Simulation summary

At the PBEsol level, ZnHgSSe (Cc) shows a shear modulus (Hill average) of 22.28 GPa, a Young's modulus (Hill average) of 59.82 GPa, a highest zone-centre vibration of the computed cell of 307.6 cm⁻¹, an energy of mixing from Hg2SSe and Zn2SSe in the I-42d structure of 6.877 meV/atom, a Poisson's ratio (Hill average) of 0.342 and a longitudinal speed of sound in a polycrystal of 3.742 km/s.

At the HSE06 level, Ge3SnTe4 (I-42m) shows a calculated band gap of 0.00 eV.

According to SevenNet-0 (machine-learned potential), Li2NbSbO6 (R-3) (remark: without LO-TO splitting) has a highest zone-center phonon of 780 cm-1.

According to PET-OMat-S (machine-learned potential), Fe8Co2SnSi (I4/mmm) has a formation energy of 0.01 eV/atom.

At the WC level, PtAl4Sn (P4/mmm) shows a density of states within about 0.2 eV of the Fermi level of 0.275 states/eV per atom.

According to r2SCAN, K2TlPO4 (I-42m) (remark: without LO-TO splitting) has a highest zone-center phonon of 975 cm-1.

According to RPA@r2SCAN, fluorite-type GeO2 has a formation energy of -1.10 eV/atom. Experiment gives GeO2 (phase not stated) a formation enthalpy of -580 kJ/mol (298 K).

According to MACE-MPA-0 (machine-learned potential), BaAu2P4 (I4/mmm) has an elastic constant C44 of 9.59 GPa and a Poisson's ratio (Hill average) of 0.424.

According to r2SCAN, In4SiGe3O14 (R-3m) has a density of 6.842 g/cm³, a mean distance to the nearest neighbour of 1.912 Å, a lattice constant a of 6.859 Å, a lattice constant c of 16.61 Å, a mean distance from Si to its 6 nearest neighbours of 1.793 Å and a mean distance from Ge to its 6 nearest neighbours of 1.886 Å.

According to PBEsol, Al5PAsSb3 (Imm2) (at 1 GPa) (remark: doubtful) has a mean electronic relative permittivity of 10.89 and a long-wavelength refractive index (mean over directions) of 3.300.

According to PBEsol, SnGe4Si (P3m1) has an elastic constant C44 of 37.39 GPa, a Poisson's ratio (Hill average) of 0.239, a Vickers hardness (empirical estimate) of 6.085 GPa, a longitudinal speed of sound in a polycrystal of 4.845 km/s, a transverse speed of sound in a polycrystal of 2.836 km/s and an elastic Debye temperature of 323.9 K.

According to PBEsol, Fe2CoSn (F-43m) has a formation energy of 0.00 eV/atom.

According to r2SCAN, Pt5GaP (P4/mmm) (-4.5% uniaxial strain along [110], other dimensions held) has a mean distance to the nearest neighbour of 2.465 Å, a shortest distance from Pt to its first shell of neighbours of 2.395 Å and a longest distance from Pt to its first shell of neighbours of 2.771 Å.

At the PET-OMAD-S (machine-learned potential) level, Si3C2 (Cm) (-0.8% biaxial strain in the (001) plane) shows a lowest optical phonon at the zone centre (negative if imaginary) of 153.5 cm⁻¹.

At the HSE06 level, Sr4SiGeO8 (F222) shows an electron effective mass of 0.42 m_e.

According to r2SCAN-L, NbPtCu4 (F-43m) has a volume of 13.1 Å³/atom.

At the MACE-MPA-0 (machine-learned potential) level, YAuC2 (Amm2) shows a volume of 14.6 Å³/atom.

At the r2SCAN level, B2 NiMn (Pm-3m) (-0.8% uniaxial strain along [110]) shows a density of states within about 0.2 eV of the Fermi level of 0.525 states/eV per atom, a mean Fermi velocity of 4.186 10⁵ m/s, a spin polarisation near the Fermi level of -38.84 %, a largest spin moment on one atom of 3.870 μB, an energy relative to the unstrained cell of 0.534 meV/atom and a uniaxial stress, positive in tension of -1.257 GPa.

According to MACE-MPA-0 (machine-learned potential), HfPtPdCu (I-4m2) (+1.6% biaxial strain in the (001) plane) has a lowest optical phonon at the zone centre (negative if imaginary) of 110.5 cm⁻¹.

According to MACE-MPA-0 (machine-learned potential), D022 TaAl3 (+2% biaxial strain in the (001) plane) has an energy relative to the unstrained cell of 13.49 meV/atom and a mean in-plane stress, positive in tension of 6.776 GPa.

According to RS-DDH+SOC, K4GaI5 (I4) (on the lattice of Rb4GaI5) has a calculated band gap of 5.27 eV.

At the HSE06 level, TlS3Cl (R3m) shows a calculated band gap of 2.77 eV.

At the PET-MAD-S 1.6 (machine-learned potential) level, KHBr2 (I4/mcm) shows a volume of 27.7 Å³/atom.

At the LDA level, Nb2Mo3 (I4/mmm) shows a density of states within about 0.2 eV of the Fermi level of 0.549 states/eV per atom.

According to PET-OMat-S (machine-learned potential), Mn2FeB2 (Cmmm) has a volume of 9.0 Å³/atom.

According to mBEEF, NbMo3 (Immm) has a density of states within about 0.2 eV of the Fermi level of 0.490 states/eV per atom and a mean Fermi velocity of 7.347 10⁵ m/s.

According to SevenNet-l3i5 (machine-learned potential), LiPbNO (R3m) has a formation energy of -0.40 eV/atom.

At the r2SCAN level, InTaTe4 (P2/c) shows a volume of 31.5 Å³/atom.

At the PBEsol level, LaZnIn2 (C2/m) shows a calculated band gap of 0.00 eV.

According to GW (G0W0@r2SCAN), In2S3 (R-3c) has a calculated band gap of 1.42 eV. In experiments on In2S3 (I41/amd), the band gap is 2.1 eV.

At the HSE06 level, Bi2S3 (R-3c) shows a calculated band gap of 1.74 eV. In experiments on Bi2S3 (phase not stated), the band gap is 1.3 eV (direct, approximate).

According to revTPSS, NiAs-type PtSn (-0.8% biaxial strain in the (11-20) plane) has a calculated band gap of 0.00 eV. As measured, unstrained PtSn (B8_1, P63/mmc) has a band gap of 0 eV (a metal, no gap).